product state of O-H* + Ru(C6H6)(chd) → O-Ru(C6H6)(chd·H)* on a-HfO2 at 6.7 OH nm⁻², reaction Ru(C6H6)(chd·H)* + H2 → RuH(C6H6)* + chd·H2, 1.19 nm² supercell, gas pressure 10 Pa
functional: transition-state theory on ωB97M-V//r2SCAN+rVV10
remark: not checked against measurements; a lower path may exist; one patch of a glass that a learned potential made; other bonds change too
common logarithm of the net per-site reaction rate in s⁻¹ at 150 °C, competition from other reactions ignored: -4.1
common logarithm of the net per-site reaction rate in s⁻¹ at 250 °C, competition from other reactions ignored: -2.7
common logarithm of the net per-site reaction rate in s⁻¹ at 350 °C, competition from other reactions ignored: -1.7
common logarithm of the net per-site reaction rate in s⁻¹ at 450 °C, competition from other reactions ignored: -1.0

clean ruthenium (0001) surface, reaction [C4H9S]* + SiH2(NEt2)2 → NEt2* + [C4H9S]SiH2(NEt2) (SiH2(NEt2)2 = bis(diethylamino)silane) at a full inhibitor layer of butanethiol (bound by BuSH → C4H9S* + ½ H2; 5.7 per nm²), 1.57 nm² supercell, gas pressure 10 Pa
functional: transition-state theory on rev-vdW-DF2//r2SCAN+rVV10
remark: not checked against measurements; from a constrained structure, not a true saddle; the final products' energy is unknown; with estimated vibrations
common logarithm of the net per-site reaction rate in s⁻¹ at 150 °C, competition from other reactions ignored: -86.7
common logarithm of the net per-site reaction rate in s⁻¹ at 250 °C, competition from other reactions ignored: -70.9
common logarithm of the net per-site reaction rate in s⁻¹ at 350 °C, competition from other reactions ignored: -60.0

a-SiO2 with a surface OH coverage of 4.1 per nm², reaction O-H* + RuO4 → O-RuO3(OH)* at a full inhibitor layer of (dimethylamino)dimethyl(octyl)silane (bound by SiMe2(nOct)(NMe2) + H* → SiC10H23* + C2H7N; 2.8 per nm²), 1.45 nm² supercell, gas pressure 10 Pa
functional: transition-state theory on optB88-vdW//r2SCAN+rVV10
remark: not checked against measurements; an unconfirmed saddle; one patch of a glass that a learned potential made; the product can fall back, so it assumes a further step that takes 1 s; the slab has a lower form; with estimated vibrations
common logarithm of the net per-site reaction rate in s⁻¹ at 150 °C, competition from other reactions ignored: -27.1
common logarithm of the net per-site reaction rate in s⁻¹ at 250 °C, competition from other reactions ignored: -24.2
common logarithm of the net per-site reaction rate in s⁻¹ at 350 °C, competition from other reactions ignored: -22.3

clean (100)-oriented TiN surface, reaction TiBr4 → TiBr3* + Br*, 1.16 nm² supercell, gas pressure 10 Pa
functional: transition-state theory on r2SCAN+rVV10
remark: this method missed its lab check on sticking probabilities; the product can fall back, so it assumes a further step that takes 1 s
common logarithm of the net per-site reaction rate in s⁻¹ at 150 °C, competition from other reactions ignored: -8.6
common logarithm of the net per-site reaction rate in s⁻¹ at 250 °C, competition from other reactions ignored: -6.8
common logarithm of the net per-site reaction rate in s⁻¹ at 350 °C, competition from other reactions ignored: -5.5
common logarithm of the net per-site reaction rate in s⁻¹ at 450 °C, competition from other reactions ignored: -4.5

clean tungsten (110) surface, reaction [C5H7O2]* + Mo(C6H6)2 → [C5H7O2]Mo(C6H6)* + C6H6 at a full inhibitor layer of acetylacetone (enol) (bound by Hacac → C5H7O2* + ½ H2; 2.7 per nm²), 1.48 nm² supercell, gas pressure 10 Pa
functional: transition-state theory on optB88-vdW//r2SCAN+rVV10
remark: not checked against measurements; a spectator ligand has slipped on or left its metal; a structure isn't fully relaxed; from a constrained structure, not a true saddle; with estimated vibrations
common logarithm of the net per-site reaction rate in s⁻¹ at 150 °C, competition from other reactions ignored: -14.4
common logarithm of the net per-site reaction rate in s⁻¹ at 250 °C, competition from other reactions ignored: -11.8
common logarithm of the net per-site reaction rate in s⁻¹ at 350 °C, competition from other reactions ignored: -9.9

Si(100)-(2×1) with one Si–OH and one Si–H per dimer and all Si–OH sites along the same edge of the row, reaction O-H* + Ru(tmm)(CO)3 → O-Ru(CO)3(tmm·H)* (Ru(tmm)(CO)3 = tricarbonyl(trimethylenemethane)ruthenium) at a full inhibitor layer of (dimethylamino)trimethylsilane (bound by SiMe3(NMe2) + H* → SiC3H9* + C2H7N; 3.4 per nm²), less one molecule per cell,, 1.18 nm² supercell, gas pressure 10 Pa
functional: transition-state theory on rev-vdW-DF2//r2SCAN+rVV10
remark: not checked against measurements; the product can fall back, so it assumes a further step that takes 1 s; with estimated vibrations
common logarithm of the net per-site reaction rate in s⁻¹ at 150 °C, competition from other reactions ignored: -18.4
common logarithm of the net per-site reaction rate in s⁻¹ at 250 °C, competition from other reactions ignored: -17.5
common logarithm of the net per-site reaction rate in s⁻¹ at 350 °C, competition from other reactions ignored: -16.9

clean copper (111) surface, reaction Ru(PhEt)(Et-chd) → Ru(PhEt)* + Et-chd* (Ru(PhEt)(Et-chd) = (1-ethyl-1,4-cyclohexadiene)(ethylbenzene)ruthenium) at a full inhibitor layer of acetic acid (bound by AcOH → C2H3O2* + ½ H2; 6.7 per nm²), 1.48 nm² supercell, gas pressure 10 Pa
functional: transition-state theory on rev-vdW-DF2//r2SCAN+rVV10
remark: not checked against measurements; a surface atom is drawn up, over an unknown barrier; from a constrained structure, not a true saddle; the final products' energy is unknown; with estimated vibrations
common logarithm of the net per-site reaction rate in s⁻¹ at 150 °C, competition from other reactions ignored: -26.5
common logarithm of the net per-site reaction rate in s⁻¹ at 250 °C, competition from other reactions ignored: -21.3
common logarithm of the net per-site reaction rate in s⁻¹ at 350 °C, competition from other reactions ignored: -17.8

clean (110)-oriented NiAl surface, reaction HfCp(NMe2)3 → C11H22HfN3* + H* (by C-H scission; HfCp(NMe2)3 = (cyclopentadienyl)tris(dimethylamido)hafnium), 0.92 nm² supercell, gas pressure 10 Pa
functional: transition-state theory on optB88-vdW//r2SCAN+rVV10
remark: r2SCAN+rVV10 missed its lab check on sticking probabilities; assumes that the H is carried off; crowded by its periodic images
common logarithm of the net per-site reaction rate in s⁻¹ at 150 °C, competition from other reactions ignored: -2.8
common logarithm of the net per-site reaction rate in s⁻¹ at 250 °C, competition from other reactions ignored: -3.0
common logarithm of the net per-site reaction rate in s⁻¹ at 350 °C, competition from other reactions ignored: -3.2
common logarithm of the net per-site reaction rate in s⁻¹ at 450 °C, competition from other reactions ignored: -3.2

native oxide of tungsten, modeled as amorphous WO3 with 4.1 OH per nm², reaction Mo(cht)(CO)3 → Mo(cht)(CO)2* + CO (Mo(cht)(CO)3 = tricarbonyl(cycloheptatriene)molybdenum), 1.46 nm² supercell, gas pressure 10 Pa
functional: transition-state theory on optB88-vdW//r2SCAN+rVV10
remark: r2SCAN+rVV10 missed its lab check on sticking probabilities; a structure isn't fully relaxed; one patch of a glass that a learned potential made; the path was followed in a higher electronic state
common logarithm of the net per-site reaction rate in s⁻¹ at 150 °C, competition from other reactions ignored: -8.8
common logarithm of the net per-site reaction rate in s⁻¹ at 250 °C, competition from other reactions ignored: -7.3
common logarithm of the net per-site reaction rate in s⁻¹ at 350 °C, competition from other reactions ignored: -6.2
common logarithm of the net per-site reaction rate in s⁻¹ at 450 °C, competition from other reactions ignored: -5.4

clean molybdenum (110) surface, reaction MoO2Cl2 → MoO2Cl2* (between the inhibitors) at a full inhibitor layer of butanethiol (bound by BuSH → C4H9S* + ½ H2; 5.9 per nm²), less one molecule per cell,, 1.54 nm² supercell, gas pressure 10 Pa
functional: transition-state theory on optB88-vdW//r2SCAN+rVV10
remark: not checked against measurements; from a constrained structure, not a true saddle; the adsorbed precursor is ionized, so this holds only at about one per cell; the top may be a constrained point on the way into the layer; with estimated vibrations
common logarithm of the net per-site reaction rate in s⁻¹ at 250 °C, competition from other reactions ignored: 3.9
common logarithm of the net per-site reaction rate in s⁻¹ at 400 °C, competition from other reactions ignored: 3.1
common logarithm of the net per-site reaction rate in s⁻¹ at 550 °C, competition from other reactions ignored: 2.6

β-Si3N4(0001) with 6.0 OH and 6.0 NH per nm², carrying the product of Ru(chd)(CO)3 → Ru(chd)(CO)2* + CO, reaction Ru(chd)(CO)2* + H2 → RuH(CO)2(chd·H)* (and then RuC8H10O2 leaves to the gas), 1.50 nm² supercell, gas pressure 10 Pa
functional: transition-state theory on rev-vdW-DF2//r2SCAN+rVV10
remark: not checked against measurements; a higher saddle may lie on the way; a lower path may exist; an unconfirmed saddle; an upper limit; the adsorbed and transition states count from slightly different forms of the surface; the reference surface relaxed to a lower form; the saddle may be that of another motion; the slab has a lower form; with estimated vibrations
common logarithm of the net per-site reaction rate in s⁻¹ at 150 °C, competition from other reactions ignored: -8.4
common logarithm of the net per-site reaction rate in s⁻¹ at 250 °C, competition from other reactions ignored: -6.2
common logarithm of the net per-site reaction rate in s⁻¹ at 350 °C, competition from other reactions ignored: -4.7
common logarithm of the net per-site reaction rate in s⁻¹ at 450 °C, competition from other reactions ignored: -3.6